{"formula": "As₂Te₃", "case": "2D form, +0.75% uniaxial strain along a shortest lattice vector", "xc": "PBEsol+D3(BJ)", "EA [eV]": 4.20}
{"formula": "trigonal Hf₂Zr₂SnS₁₀", "sg": "P-3m1", "xc": "PBE+D3(BJ)", "unit-cell parameter a [angstrom]": 3.627, "lattice constant c [angstrom]": 28.73, "ρ_calc [g/cc]": 4.965, "average nearest-neighbor distance [angstrom]": 2.554, "minimum first-shell coordination distance d_min of Hf [angstrom]": 2.546, "longest Hf bond length in the first coordination shell [angstrom]": 2.547}
{"formula": "orthorhombic Hf₂CAl", "sg": "Imm2", "xc": "LDA", "density of states within about 0.2 eV of the Fermi energy [states/eV per atom]": 0.609, "Fermi-surface average of vF [10⁵ m/s]": 2.875}
{"formula": "orthorhombic TiTaSiGe", "sg": "Pmm2", "case": "-1% uniaxial strain along [010]", "xc": "GGA-PBEsol", "density of states within about 0.2 eV of the Fermi energy [states/eV per atom]": 0.486, "strain-induced change in total energy [meV atom⁻¹]": 0.276, "σ (uniaxial, tension positive) [GPa]": -0.756}
{"formula": "GeS", "case": "2D form", "xc": "vdW-DF-C09", "EA [eV]": 3.31}
{"formula": "cubic C", "sg": "Ia-3", "case": "+2.4% biaxial strain in the (110) plane", "xc": "GW (G0W0 from PBE)", "calculated Eg [eV]": 3.72, "experiment": "unstrained C (phase not stated): band gap 5.47 eV (300 K)"}
{"formula": "rhombohedral La₂FeAlO₆", "sg": "R-3", "xc": "CHGNet 0.3.0 (machine-learned potential)", "remark": "without LO-TO splitting", "highest-frequency Γ mode without LO–TO splitting [cm^-1]": 740}
{"formula": "orthorhombic TiCoCu₂Al₂", "sg": "Amm2", "xc": "GGA-PBEsol", "density of states within about 0.2 eV of the Fermi energy [states/eV per atom]": 0.541}
{"formula": "δ-WN", "sg": "P-6m2", "case": "-0.8% biaxial strain in the (0001) plane", "xc": "r²SCAN", "density of states within about 0.2 eV of the Fermi energy [states/eV per atom]": 0.491, "Fermi-surface average of vF [10⁵ m/s]": 7.356}
{"formula": "cubic YLi₃", "sg": "Fm-3m", "xc": "r²SCAN", "remark": "without LO-TO splitting", "highest-frequency Γ mode without LO–TO splitting [cm^-1]": 323}
{"formula": "orthorhombic Pb₂HfTiO₆", "sg": "Pmm2", "xc": "r²SCAN", "lowest zone-center optical phonon frequency (negative if imaginary) [cm^-1]": -27.08}
{"formula": "tetragonal Sr₂BiVO₆", "sg": "I4/m", "xc": "GGA-PBE", "calculated Eg [eV]": 0.94}
{"formula": "trigonal Sr₂GeMnO₆", "sg": "P-3m1", "case": "at 6 GPa", "xc": "MACE-MPA-0 (machine-learned potential)", "remark": "not the ground state", "average volume per atom [Å^3/atom]": 12.2}
{"formula": "rhombohedral Ag₃AsSe₃", "sg": "R3c", "case": "-3% biaxial strain in the (0001) plane, other dimensions held", "xc": "GGA-PBE", "average nearest-neighbor distance [angstrom]": 2.493, "minimum first-shell coordination distance d_min of Ag [angstrom]": 2.544, "longest Ag bond length in the first coordination shell [angstrom]": 2.861}
{"formula": "zinc-blende TiC", "sg": "F-43m", "xc": "HSEsol", "calculated Eg [eV]": 1.05}
{"formula": "trigonal Mg₂SiO₄", "sg": "P-3m1", "case": "+2% uniaxial strain along [0001]", "xc": "GGA-PBEsol", "calculated Eg [eV]": 4.54, "experiment": "unstrained Mg2SiO4 (forsterite, Pnma): band gap 8.4 eV (single crystal)"}